Computed values

With LDA, we obtain for Zr2Sn2PtS10 [P-3m1] (remark: doubtful: it includes the strain energy of another functional's geometry) a formation enthalpy of -0.98 eV atom⁻¹. With HSE06, we obtain for ZrS2 [P21/m] a calculated bandgap of 1.85 eV. In the lab, ZrS2 (1T, P-3m1) shows a band gap of 1.68 eV. Calculations on MgY2Rh2 [No. 71] with PBEsol (remark: without LO-TO splitting) yield an ω_max(Γ) of 322 cm-1. Calculations on CdZn2O3 [Imm2] with optB86b-vdW yield a calculated bandgap of 0.16 eV. With LDA (VWN), we obtain for CaRu2P2 [No. 69] a D(E) averaged from about 0.4 eV below to about 0.4 eV above EF of 0.314 states/eV per atom. With SevenNet-0 (machine-learned potential), we obtain for LaY2ZrO [P4/mmm] (remark: doubtful: it relaxed to a cell whose proportions differ from the given one's by over 8%) a V/N of 24.9 Å^3/atom. With HSE06, we obtain for Sn4PbSe5 [No. 87] a V/N of 27.6 Å^3/atom. With MACE-MPA-0 (machine-learned potential), we obtain for TiVZn4 [P4/mmm] a stiffness matrix element C44 of 95.62 GPa, a Voigt-Reuss-Hill Poisson ratio ν_VRH of 0.310, an isotropic aggregate VP of 4.832 km s⁻¹, a shear sound speed (polycrystalline) of 2.538 km s⁻¹ and a Debye temperature derived from elastic moduli of 347.5 K. With r2SCAN, we obtain for Ta2Se3 [P21/m] (+2.4% biaxial strain in the (100) plane, other dimensions held) a D(E) averaged from about 0.2 eV below to about 0.2 eV above EF of 0.419 states/eV per atom, an elastic strain energy of 12.63 meV per atom and a ⟨σ∥⟩ (tension positive) of 3.899 GPa. Calculations on Hf6NiSb2 [No. 189] with PBEsol yield a V/N of 20.0 Å^3/atom. With MACE-MPA-0 (machine-learned potential), we obtain for LaGe2 [No. 141] (keeping the LaSi2 lattice) a lowest optical phonon frequency at Γ (imaginary shown as negative) of -41.87 cm-1. Calculations on BaSiF6 [No. 225] with DD-PBE0 yield a calculated bandgap of 13.48 eV.